DFT results

SiH(ads) → H(ads) + Si(ads) over Rh(111) at 7.0 nm⁻² SiCl precoverage, in-plane cell area 1.01 nm²
functional: harmonic transition-state theory on RPBE//rev-vdW-DF2
remark: the barrier may be too high, as the path starts above the reactants' lowest state; the layer rearranges into a higher form than its reference, and a lower one may exist
base-10 logarithm of the forward reaction rate constant in s⁻¹ at 200 °C: 2.6
base-10 logarithm of the forward reaction rate constant in s⁻¹ at 300 °C: 4.5
base-10 logarithm of the forward reaction rate constant in s⁻¹ at 400 °C: 5.8
log10 of the backward rate constant in site⁻¹ s⁻¹ at 300 °C and unit coverages: 5.9

BHCl2(ads) → BCl2(ads) + H(ads) on the Mo(321) surface
functional: harmonic transition-state theory on optB88-vdW//rev-vdW-DF2
remark: the same calculation in rev-vdW-DF2 missed its lab check on barriers; a reactant or product has no intact minimum
base-10 logarithm of the forward reaction rate constant in s⁻¹ at 200 °C: 8.1
base-10 logarithm of the forward reaction rate constant in s⁻¹ at 300 °C: 9.1
base-10 logarithm of the forward reaction rate constant in s⁻¹ at 400 °C: 9.8
log10 of the reactive sticking coefficient at 300 °C: 0.0

Ru(CH2CHCHCH2)_ads → Ru_ads + CH2CHCHCH2_ads on ruthenium (10-11)
functional: harmonic transition-state theory on RPBE//rev-vdW-DF2
base-10 logarithm of the forward reaction rate constant in s⁻¹ at 200 °C: 7.7
base-10 logarithm of the forward reaction rate constant in s⁻¹ at 300 °C: 8.6
base-10 logarithm of the forward reaction rate constant in s⁻¹ at 400 °C: 9.1
log10 of the backward rate constant in site⁻¹ s⁻¹ at 300 °C and unit coverages: 9.1

loss of one H atom from adsorbed HN(CH3)2 to the surface, forming N(CH3)2* and H*, on Si-terminated TiSi2 (C54) (111)
functional: harmonic transition-state theory on RPBE//rev-vdW-DF2
base-10 logarithm of the forward reaction rate constant in s⁻¹ at 200 °C: 3.2
base-10 logarithm of the forward reaction rate constant in s⁻¹ at 300 °C: 4.9
base-10 logarithm of the forward reaction rate constant in s⁻¹ at 400 °C: 6.0
log10 of the backward rate constant in site⁻¹ s⁻¹ at 300 °C and unit coverages: 5.8
log10 of the reactive sticking coefficient at 300 °C: -9.5

loss of one H atom from adsorbed HCO to the N/Ti-terminated TiN(100) surface, leaving CO* and H*
functional: harmonic transition-state theory on rev-vdW-DF2
remark: this method missed its lab check on barriers
base-10 logarithm of the forward reaction rate constant in s⁻¹ at 200 °C: 9.1
base-10 logarithm of the forward reaction rate constant in s⁻¹ at 300 °C: 10.0
base-10 logarithm of the forward reaction rate constant in s⁻¹ at 400 °C: 10.7
log10 of the backward rate constant in site⁻¹ s⁻¹ at 300 °C and unit coverages: 10.4

elementary step H2* + Cl* → HCl* + H* on tetragonal MoSi2(112) with Si termination
functional: harmonic transition-state theory on RPBE//rev-vdW-DF2
log10 of the forward rate coefficient in s⁻¹ per surface site at 200 °C, for unit coverages of the reactants: -3.5
log10 of the forward rate coefficient in s⁻¹ per surface site at 300 °C, for unit coverages of the reactants: -1.3
log10 of the forward rate coefficient in s⁻¹ per surface site at 400 °C, for unit coverages of the reactants: 0.3
log10 of the backward rate constant in site⁻¹ s⁻¹ at 300 °C and unit coverages: 7.7

elementary step Al(Me-AMD)I* → AlI* + Me-AMD* over the Al–Sc-terminated (111) surface of Al3Sc, Me-amd: N,N'-dimethylacetamidinate
functional: harmonic transition-state theory on RPBE//rev-vdW-DF2
remark: DFT didn't follow the whole path
base-10 logarithm of the forward reaction rate constant in s⁻¹ at 200 °C: 2.9
base-10 logarithm of the forward reaction rate constant in s⁻¹ at 300 °C: 4.2
base-10 logarithm of the forward reaction rate constant in s⁻¹ at 400 °C: 5.2
log10 of the backward rate constant in site⁻¹ s⁻¹ at 300 °C and unit coverages: 11.8

Ir(211): cyclo[C(CH2CH3)CH2CH2CH2CH2]* → cyclo[C(CH2CH3)CH2CH2CH2CH]* + H*
functional: harmonic transition-state theory on r2SCAN+rVV10//rev-vdW-DF2
remark: the same calculation in rev-vdW-DF2 missed its lab check on barriers
base-10 logarithm of the forward reaction rate constant in s⁻¹ at 200 °C: 13.0
base-10 logarithm of the forward reaction rate constant in s⁻¹ at 300 °C: 13.1
base-10 logarithm of the forward reaction rate constant in s⁻¹ at 400 °C: 13.1
log10 of the backward rate constant in site⁻¹ s⁻¹ at 300 °C and unit coverages: 1.9

MoI2* + H* → MoI* + HI* on the Mo/N-terminated β-Mo2N(001) surface
functional: harmonic transition-state theory on optB88-vdW//rev-vdW-DF2
remark: the same calculation in rev-vdW-DF2 missed its lab check on barriers; the program warned about an electronic state; probably too high; only an estimate, as no saddle converged
log10 of the forward rate coefficient in s⁻¹ per surface site at 200 °C, for unit coverages of the reactants: -9.9
log10 of the forward rate coefficient in s⁻¹ per surface site at 300 °C, for unit coverages of the reactants: -5.7
log10 of the forward rate coefficient in s⁻¹ per surface site at 400 °C, for unit coverages of the reactants: -2.7